ordered W₀.₆₂₅Mo₀.₃₇₅ (space group Pm, monoclinic) by DFT-LDA => density of states within about 0.2 eV of the Fermi level 0.468 states/eV per atom
ZnCo₄Sc (space group F4̄3m, cubic) by DFT-LDA => density of states within about 0.2 eV of the Fermi level 1.420 states/eV per atom, spin polarisation near the Fermi level -62.51 %, largest spin moment on one atom 1.103 μB
ZnInYLa (space group F4̄3m, cubic) by mBEEF => density of states within about 0.2 eV of the Fermi level 0.812 states/eV per atom, mean Fermi velocity 3.103 10⁵ m/s
V5Au (space group Cmmm) by HSE06 hybrid DFT => density of states within about 0.2 eV of the Fermi level 0.547 states/eV per atom
RuCaSr₂Se₆ (space group I4/m, tetragonal) by DFT (PBEsol) => density of states within about 0.2 eV of the Fermi level 0.608 states/eV per atom
Ga₂MgSi₂ (space group I4/mmm, tetragonal) by r2SCAN meta-GGA => density of states within about 0.2 eV of the Fermi level 0.309 states/eV per atom
PtPd (space group P-6m2) by PBEsol+SOC => density of states within about 0.2 eV of the Fermi level 1.835 states/eV per atom
SnSrBa (space group P4/nmm, tetragonal), on the lattice of BaCaSn by DFT (PBEsol) => density of states within about 0.2 eV of the Fermi level 0.085 states/eV per atom
Sn₂NbS₂Se₄ (space group P3m1, trigonal) by DFT (PBEsol) => density of states within about 0.2 eV of the Fermi level 0.348 states/eV per atom
NbTiSrBaO₆ (space group F4̄3m, cubic) by DFT (PBEsol) => density of states within about 0.2 eV of the Fermi level 0.203 states/eV per atom, shear modulus (Hill average) 105.1 GPa, Young's modulus (Hill average) 264.6 GPa, elastic constant C11 344.4 GPa, elastic constant C12 102.5 GPa, elastic constant C44 95.64 GPa
MgSc2Co2 (space group Immm), at 1.5 GPa by rVV10+U => density of states within about 0.2 eV of the Fermi level 0.702 states/eV per atom
TiTaSb (space group P4/nmm, tetragonal), on the lattice of HfTiSb by HSE12s => density of states within about 0.2 eV of the Fermi level 0.532 states/eV per atom
MnP-type palladium monosilicide (space group Pnma, orthorhombic) by HSE03 => density of states within about 0.2 eV of the Fermi level 0.212 states/eV per atom
AuB₃ (space group P6̄m2, hexagonal) by DFT-LDA => density of states within about 0.2 eV of the Fermi level 0.049 states/eV per atom
VRu2 (space group Immm), on the lattice of VNi2 by HSE06 hybrid DFT => density of states within about 0.2 eV of the Fermi level 0.773 states/eV per atom, mean Fermi velocity 5.363 10⁵ m/s
Al₂Cu₂NiRhTa₂ (space group P4̄m2, tetragonal), on the lattice of Hf2RhNiCu2Al2 by HSE06 hybrid DFT => density of states within about 0.2 eV of the Fermi level 0.239 states/eV per atom
Al4BAs3Bi2 (space group R3m) by r2SCAN meta-GGA => density of states within about 0.2 eV of the Fermi level 0.057 states/eV per atom
CoCrTa₂ (space group Fm3̄m, cubic), on the lattice of Ta2CrRu by HSE06 hybrid DFT => density of states within about 0.2 eV of the Fermi level 0.445 states/eV per atom, spin polarisation near the Fermi level 54.04 %, largest spin moment on one atom 1.788 μB
Ni₂Y₂Te (space group P6̄m2, hexagonal), -2% biaxial strain in the (0001) plane by HSE06 hybrid DFT => density of states within about 0.2 eV of the Fermi level 0.737 states/eV per atom, energy relative to the unstrained cell 5.210 meV/atom, mean in-plane stress, positive in tension -1.859 GPa
Zn₃Pt (space group P6̄m2, hexagonal) by HSE06 hybrid DFT => density of states within about 0.2 eV of the Fermi level 0.271 states/eV per atom, mean Fermi velocity 8.578 10⁵ m/s
CdMgBa (space group P6̄m2, hexagonal) by HSE06 hybrid DFT => density of states within about 0.2 eV of the Fermi level 0.920 states/eV per atom, mean Fermi velocity 4.348 10⁵ m/s
Pd₂Mn (space group Immm, orthorhombic) by HSE06 hybrid DFT (remark: not the ground state) => density of states within about 0.2 eV of the Fermi level 0.267 states/eV per atom, spin polarisation near the Fermi level -20.50 %, largest spin moment on one atom 4.476 μB; vs expt.: Pd2Mn (orthorhombic, Pnma): ordered moment 4 μB (powder, for Mn, sample with 32 at% Mn, neutron diffraction)
PtSnSe₄ (space group P2/m, monoclinic) by LAK => density of states within about 0.2 eV of the Fermi level 0.269 states/eV per atom
La2AgCuSi2 (space group P-6m2) by HSEsol+SOC => density of states within about 0.2 eV of the Fermi level 0.213 states/eV per atom